Calculated properties

PuPd2Si2 (I4/mmm, tetragonal), +2.4% biaxial strain in the (110) plane, other dimensions held | DFT (PBEsol) | mean distance to the nearest neighbour 2.572 Å | shortest distance from Si to its first shell of neighbours 2.402 Å | longest distance from Si to its first shell of neighbours 2.483 Å
NaGaCl3Br (Cm, monoclinic), -3.6% uniaxial strain along [010], other dimensions held | r2SCAN meta-GGA | mean distance to the nearest neighbour 2.317 Å | shortest distance from Br to its first shell of neighbours 2.327 Å | longest distance from Br to its first shell of neighbours 2.327 Å
6R-TaSe2, +1% uniaxial strain along [11-20], other dimensions held | r2SCAN+D3(BJ) | mean distance to the nearest neighbour 2.590 Å | shortest distance from Ta to its first shell of neighbours 2.587 Å | longest distance from Ta to its first shell of neighbours 2.601 Å
NaYSSe (R3m, rhombohedral), +3% shear strain between [0001] and [1-100] | HSE06 hybrid DFT | mean distance to the nearest neighbour 2.802 Å | shortest distance from S to its first shell of neighbours 2.742 Å | longest distance from S to its first shell of neighbours 3.002 Å
Hg3PdGa2Al3 (P-62m), on the lattice of Mg3PdGa2Al3 | DFT (PBEsol) | mean distance to the nearest neighbour 2.652 Å | mean distance from the Hg site to its 11 nearest neighbours 2.979 Å
Ga2Al3O8 (C2/m, monoclinic), -1.5% uniaxial strain along [100], other dimensions held | r2SCAN meta-GGA | mean distance to the nearest neighbour 1.851 Å | shortest distance from Al to its first shell of neighbours 1.864 Å | longest distance from Al to its first shell of neighbours 1.946 Å
β-InSe (P63/mmc), +3.38% shear strain between [11-20] and [1-100] | HSE06+D3 | mean distance to the nearest neighbour 2.632 Å | shortest distance from In to its first shell of neighbours 2.632 Å | longest distance from In to its first shell of neighbours 2.790 Å
Y6As2SbBi3 (C2/m), -4.5% uniaxial strain along [100], other dimensions held | r2SCAN meta-GGA | mean distance to the nearest neighbour 2.900 Å | shortest distance from As to its first shell of neighbours 2.820 Å | longest distance from As to its first shell of neighbours 2.979 Å
FePd2Cu (I4/mmm, tetragonal), spins up-up-down-down | DFT (PBEsol) | mean distance to the nearest neighbour 2.613 Å
MgNiGa (I4mm, tetragonal), on the lattice of MgPdGa | DFT (PBEsol) | mean distance to the nearest neighbour 2.581 Å | mean distance from the Ni site to its 14 nearest neighbours 2.905 Å
VNiCoGa (F-43m, cubic), on the lattice of VIrCoGa | r2SCAN meta-GGA | mean distance to the nearest neighbour 2.570 Å | mean distance from the Ni site to its 8 nearest neighbours 2.570 Å
CuHg2AlSe4 (Cm, monoclinic), +2% uniaxial strain along [001], other dimensions held | r2SCAN meta-GGA | mean distance to the nearest neighbour 2.457 Å | shortest distance from Cu to its first shell of neighbours 2.367 Å | longest distance from Cu to its first shell of neighbours 2.933 Å
RhCo7 (Fm-3m), +4.5% biaxial strain in the (001) plane, other dimensions held | DFT (PBEsol) | mean distance to the nearest neighbour 2.547 Å | shortest distance from Rh to its first shell of neighbours 2.547 Å | longest distance from Rh to its first shell of neighbours 2.602 Å
Mn2Ti2CSi2 (I4/mmm, tetragonal), on the lattice of Mn2Zr2CSi2 | DFT (PBEsol) | mean distance to the nearest neighbour 2.173 Å | mean distance from the Ti site to its first shell of neighbours 2.231 Å
NaAuO2 (Cmcm, orthorhombic), +3% uniaxial strain along [010], other dimensions held | DFT (PBEsol) | mean distance to the nearest neighbour 2.117 Å | shortest distance from Au to its first shell of neighbours 2.007 Å | longest distance from Au to its first shell of neighbours 2.013 Å
Y4In2O (P2_1/m, monoclinic), +2% biaxial strain in the (001) plane, other dimensions held | r2SCAN meta-GGA | mean distance to the nearest neighbour 2.491 Å | shortest distance from Y to its first shell of neighbours 2.212 Å | longest distance from Y to its first shell of neighbours 2.227 Å
Zr3Ir2PdGaAl2 (Amm2, orthorhombic), on the lattice of Ti3Ir2PdGaAl2 | r2SCAN meta-GGA | mean distance to the nearest neighbour 2.597 Å | mean distance from the Zr site to its 13 nearest neighbours 2.852 Å
Pb3CdSSe3 (P4mm, tetragonal), -1% biaxial strain in the (001) plane | r2SCAN meta-GGA (remark: doubtful: the k-mesh, or the interpolation on it, may be too coarse) | mean distance to the nearest neighbour 2.891 Å | shortest distance from Cd to its first shell of neighbours 2.740 Å
Ru5Au (P4/mmm, tetragonal), on the lattice of Pt5Au | r2SCAN meta-GGA | mean distance to the nearest neighbour 2.686 Å | mean distance from the Ru site to its 12 nearest neighbours 2.782 Å
SnZnSi2O6 (R3), on the lattice of SnZnGe2O6 | r2SCAN+rVV10 | mean distance to the nearest neighbour 1.879 Å | mean distance from the Si site to its 6 nearest neighbours 1.838 Å
Mo3VSe4Te4 (Pm, monoclinic), -4.5% uniaxial strain along [010], other dimensions held | r2SCAN+rVV10 | mean distance to the nearest neighbour 2.560 Å | shortest distance from Te to its first shell of neighbours 2.676 Å | longest distance from Te to its first shell of neighbours 2.731 Å
C10H4Bi2S2 (P2_1/c, monoclinic), +2% biaxial strain in the (001) plane, other dimensions held | r2SCAN+D3(BJ) | mean distance to the nearest neighbour 1.385 Å | shortest distance from S to its first shell of neighbours 1.708 Å | longest distance from S to its first shell of neighbours 1.744 Å
V4CrRu3 (P4/mmm, tetragonal), on the lattice of V4CrFe3 | DFT (PBEsol) | mean distance to the nearest neighbour 2.445 Å | mean distance from the Ru site to its first shell of neighbours 2.603 Å
FeSn2 (I4/mcm), +1.5% shear strain between [100] and [001] | DFT (PBEsol) | mean distance to the nearest neighbour 2.696 Å | shortest distance from Sn to its first shell of neighbours 2.730 Å | longest distance from Sn to its first shell of neighbours 3.408 Å
ordered Co2Si0.5Ge0.5 (Pmc2_1, orthorhombic), on the lattice of Ru4SiGe | DFT (PBEsol) | mean distance to the nearest neighbour 2.436 Å | mean distance from the Co site to its 13 nearest neighbours 2.712 Å
BaAgCuBi2 (P4/nmm, tetragonal), on the lattice of BaAgCuSb2 | r2SCAN meta-GGA | mean distance to the nearest neighbour 2.874 Å | mean distance from the Bi site to its first shell of neighbours 2.781 Å
MgPbSSe (P-6m2, hexagonal), +1.6% biaxial strain in the (0001) plane, other dimensions held | DFT (PBEsol) | mean distance to the nearest neighbour 2.827 Å | shortest distance from Se to its first shell of neighbours 2.751 Å | longest distance from Se to its first shell of neighbours 3.069 Å
CaRhCoP2 (I-4m2), +1.5% biaxial strain in the (100) plane, other dimensions held | DFT (PBEsol) | mean distance to the nearest neighbour 2.446 Å | shortest distance from Ca to its first shell of neighbours 3.017 Å | longest distance from Ca to its first shell of neighbours 3.129 Å
Cu3Au-type Pt3Sn, +2% uniaxial strain along [111], other dimensions held | r2SCAN meta-GGA | mean distance to the nearest neighbour 2.846 Å | shortest distance from Pt to its first shell of neighbours 2.846 Å | longest distance from Pt to its first shell of neighbours 2.884 Å
Rb2CdGeSe4 (I-4), +3% shear strain between [100] and [001] | HSE06 hybrid DFT | mean distance to the nearest neighbour 2.682 Å | shortest distance from Cd to its first shell of neighbours 2.658 Å | longest distance from Cd to its first shell of neighbours 2.670 Å
TaWMo2Se8 (P-6m2, hexagonal), +3% biaxial strain in the (0001) plane, other dimensions held | r2SCAN+rVV10 | mean distance to the nearest neighbour 2.573 Å | shortest distance from Mo to its first shell of neighbours 2.563 Å | longest distance from Mo to its first shell of neighbours 2.565 Å
Ba2Au2Zn (C2/m, monoclinic), +1.6% biaxial strain in the (001) plane, other dimensions held | r2SCAN meta-GGA | mean distance to the nearest neighbour 2.970 Å | shortest distance from Ba to its first shell of neighbours 3.359 Å | longest distance from Ba to its first shell of neighbours 3.634 Å